Calculated properties

According to DFT-r2SCAN, the bcc Mo Σ19 (116)[1-10] symmetric tilt grain boundary containing Y (Mo-site substitution at the loosest site, GB area per solute 0.61 nm²) (remark: this method missed its lab check) has an energy of the segregated solute minus that of the solute on a substitutional site in bulk Mo of -2.58 eV.
At the DFT-PBEsol level, Bi at the coincidence-site interface joining Mo(001) to TiN(001) (solute coverage 1 atom per 0.79 nm², 8:9 coincidence cell, 45° rotation, TiN strained -0.7% and -0.7%) (remark: not checked against measurements; an idealized interface, with no sites tried inside the TiN) shows an E_seg,min (from a bulk Mo substitutional site, negative if bound) of -1.73 eV.
At the DFT-r2SCAN level, Mn segregant at the N-terminated Mo(110)/WC-type TaN(0001) coincidence interface (solute in place of Mo, 3.1 Å away from the interface plane, areal density one solute per 1.05 nm², 15:14 cell matching, rotation angle 0.4°, TaN in-plane strains of 1.4% and -0.7%) (remark: not checked against measurements; an idealized interface, with no sites tried inside the TaN) shows an energy of the segregated solute minus that of the solute on a substitutional site in bulk Mo of -0.14 eV.
According to DFT-r2SCAN, Ag solute at the CSL-matched Mo(110)‖Ru(0001) interface (solute on the most compressed Mo site, 1 solute per 1.05 nm², 15:16 surface-cell match, 24.7° rotation, Ru strained 3% and 0.9%) (remark: not checked against measurements; an idealized interface, with no sites tried inside the Ru) has an energy of the segregated solute minus that of the solute on a substitutional site in bulk Mo of -0.23 eV.